DFT results

BEEF-vdW run on Ca4CdAs (P4/mmm) finished: formation energy = -0.51 eV/atom